| formula | space group | system | method | remark | result |
|---|---|---|---|---|---|
| bare RuAl(110) | - | N atom (bonded to N, and to Ru of the surface) of intact adsorbed N2, coverage 1.00 per nm² | RPBE ΔSCF on r²SCAN+rVV10 geometries | not checked against measurements | N 1s core-level shift (CLS) in binding energy from N bonded to N in the free N2 molecule, after addition of the adsorbate-free work function -4.98 eV |
| a single Cu adatom on one layer of pseudomorphic Ni on Ru(0001) | - | - | RPBE | not checked against measurements; the added element's arrangement is assumed | ΔE_hop, easy direction 0.072 eV; adatom–surface atom exchange barrier, E_ex 0.869 eV |
| the gas-phase dissociative electron attachment e⁻ + TaO(NH2)2 → TaO(NH2)⁻ + NH2 | - | - | ωB97M-V//ωB97X-D3(BJ) | not checked against measurements | E_th (thermochemical, 0 K) 3.61 eV |
| MgPd2 | Pnma | after r2SCAN structural relaxation, unit cell with b < a < c | LAK + Boltzmann transport with a constant relaxation time | the same calculation in r2SCAN missed its lab check on Hall coefficients for a constant mean free path; so anisotropic that a polycrystal's value can lie far from the mean | initial slope dρ_H/dB of the ordinary Hall resistivity for B ∥ a at 295 K (negative if electron-like) -4.40 ×10⁻¹⁰ m³/C; ordinary R_H (B ∥ b, B → 0, 295 K) -2.99 ×10⁻¹⁰ m³/C; low-field ordinary Hall coeff. (295 K, B ∥ c, n-type negative) -2.48 ×10⁻¹⁰ m³/C; orientation-averaged normal Hall coefficient at 295 K (low field, negative for n-type conduction) -3.29 ×10⁻¹⁰ m³/C |
| H-for-Se substitution in suspended single-layer penta-PdSe2 | - | - | r²SCAN+rVV10 | a lower bound, as the guest's own compounds aren't counted; not checked against measurements | formation energy at q = 0 under selenium-rich conditions with H2 gas as the hydrogen source 2.22 eV; formation energy at q = 0 under palladium-rich conditions with H2 gas as the hydrogen source 1.97 eV |
| δ-ZnCl2(100) surface | - | top Zn atom (originally bonded to 4 Cl) carrying 1 PMe3, 1.82 nm² slab cell | r²SCAN+rVV10 | - | net Bader charge on the Zn atom 1.10 e; combined Bader charge of the ligands 0.31 e; outward shift of the Zn atom 0.59 Å; shortest Zn–surface bond length 2.38 Å; number of remaining Zn–surface bonds 4 |
| thermal ALD of RhAl on Al/Rh-terminated RhAl(110) from RhCp(CO)2, then Al(N(CH3)2)3, then H2 | - | doses: 10 Pa for 2 s then 100 Pa for 10 s then 100 Pa for 10 s, with 5 s purges | a mean-field microkinetic model on r²SCAN+rVV10//rev-vdW-DF2 (worse than guessing on published processes) | this model missed its lab check; the model has no sink for the precursor's carbon, so any that stays limits growth; no sign that the precursor is stable; the window has gaps; near this end, the cycles swing, perhaps falsely, and their mean is taken | maximum deposition temperature within the ALD window, scanned from 50 to 400 °C 400 °C |
| decomposition of surface-bound CHCN to surface-bound CH and CN on silicon-terminated CoSi2(111) | - | - | optB88-vdW//rev-vdW-DF2 | not checked against measurements | ΔE of reaction with adsorbates at infinite separation 0.88 eV |
| Al | Fm-3m | Mn-H pair (Mn on Al's site and interstitial H), 108-site supercell | PBEsol on rescaled r²SCAN geometries | not checked against measurements; takes r2SCAN's k-mesh correction, which is too large for this functional; the functionals find different magnetic states; may not be converged with the k-mesh | maximum binding energy among the configurations examined (attraction positive) 0.229 eV |
| polar orthorhombic (Pca21) HfO2 with Si on 6.25% of the cation sites | - | (111) film at -2% biaxial strain, one quasi-random Hf30Si2O64 cell, single domain, axis 1 the long one and 3 along the polarization as counted from fluorite | r²SCAN | not checked against measurements | effective thin-film piezoelectric coefficient d33,f (substrate-clamped, along the surface normal) -11.09 pm/V |
| Si(110), with one H on each top Si atom, after replacing 4.8 H per nm² by F | - | 1.25 nm² cell | RPBE//r²SCAN+rVV10 | r2SCAN+rVV10 missed its lab check on level shifts | vacuum-level shift ΔE_vac from the unmodified surface, with the slab-interior potential as reference 0.80 eV |
| bcc W(110) / Mo-terminated A15 Mo3Al(001) junction | - | bottom → top, 14:4 surface cells, ε_max = 2.6%, close-packed rows ∥ | r²SCAN + Landauer transport | this method missed its lab check on sharp joins of pure metals; an idealized interface; may not be converged | specific resistance 2.42 fΩ m²; electron reflection coefficient R (mean), bottom W side incidence 68.5 %; mean R for electrons entering the interface from the upper Mo3Al 55.5 %; Landauer–Büttiker conductance per unit area 0.2565 ×10¹⁵ S/m² |